Task: estimate the GGA-PBE result for a neutral Ga vacancy in InGaN2 [Pmc21] (32-atom cell).
Answer: net spin moment of the cell 3 μB and largest spin moment on one atom 0.485 μB

Task: estimate the r2SCAN+rVV10 result for the point defect Zn_Ga in monoclinic InGaO3 (25% Zn).
Answer: net spin moment of the cell 1 μB and largest spin moment on one atom 0.220 μB

Task: estimate the LDA result for the neutral point defect In_i in indium aluminum phosphide (In2AlP3) [P3m1, #156] (24-atom cell) (remark: doubtful).
Answer: net spin moment of the cell 0.000 μB and largest spin moment on one atom 0.000 μB

Q: What does r²SCAN give for the point defect Ga_Pb in rock salt lead selenide (1 in 16) (remark: doubtful)?
A: The net spin moment of the cell is 0.406 μB and the largest spin moment on one atom is 0.099 μB.

Q: What does LDA give for a neutral Te vacancy in MoSeTe [P-3m1] (24-atom cell) (remark: doubtful)?
A: The net spin moment of the cell is 0.125 μB and the largest spin moment on one atom is 0.031 μB.

Task: estimate the GGA-PBE result for the point defect P_S in beta-sodium disulfide [P63/mmc, #194] (1 in 16).
Answer: net spin moment of the cell 1 μB and largest spin moment on one atom 0.224 μB

Task: estimate the GGA-PBEsol result for the point defect Nb_Hf (site 2 of 3) in Hf3ZrS7Se [P1, #1] (1 in 6) (remark: doubtful).
Answer: net spin moment of the cell 0.967 μB and largest spin moment on one atom 0.521 μB

Q: What does revPBE+D3(BJ) give for the neutral point defect S_Li in lithium aluminum disulfide [P3m1, #156] (36-atom cell) (remark: doubtful: the moment doesn't fit the electron count, so bands are partly filled on this k-mesh)?
A: The net spin moment of the cell is 0.727 μB and the largest spin moment on one atom is 0.019 μB.

Q: What does GGA-PBE give for a neutral As vacancy (site 1 of 6) in Al12As9SbP2 [Pm] (24-atom cell) (remark: doubtful: the moment doesn't fit the electron count, so bands are partly filled on this k-mesh)?
A: The net spin moment of the cell is 0.889 μB and the largest spin moment on one atom is 0.079 μB.

Q: What does r²SCAN give for a neutral Pt vacancy in vacancy-ordered double perovskite Cs2PtCl6 [Fm-3m] (36-atom cell)?
A: The net spin moment of the cell is 4 μB and the largest spin moment on one atom is 0.688 μB.

Task: estimate the GGA-PBEsol result for Pt substituting for Cr in CaCr2O4 [I41/amd] (1 in 8).
Answer: net spin moment of the cell 20 μB and largest spin moment on one atom 2.837 μB

Task: estimate the PW91 result for a neutral Sn vacancy (site 2 of 2) in SnSi2 [P3m1] (24-atom cell).
Answer: net spin moment of the cell 0.000 μB and largest spin moment on one atom 0.000 μB

Task: estimate the r²SCAN result for the point defect N_O (site 3 of 4) in LaScSi2O7 [C2, #5] (14.3% N).
Answer: net spin moment of the cell 1 μB

Q: What does GGA-PBEsol give for the neutral point defect v_F in HfZrN2F2 [P-4m2, #115] (24-atom cell)?
A: The net spin moment of the cell is 1 μB and the largest spin moment on one atom is 0.106 μB.

Task: estimate the optB88-vdW result for the point defect Bi_Te (next to 3 W) in WMoSe2Te2 [P3m1, #156] (1 in 8) (remark: doubtful).
Answer: net spin moment of the cell 0.000 μB and largest spin moment on one atom 0.000 μB

Task: estimate the r²SCAN result for a neutral Mo vacancy (next to 4 S and 2 Se) in Mo2SSe3 [Imm2] (24-atom cell) (remark: doubtful: the moment doesn't fit the electron count, so bands are partly filled on this k-mesh).
Answer: net spin moment of the cell 2.133 μB and largest spin moment on one atom 0.370 μB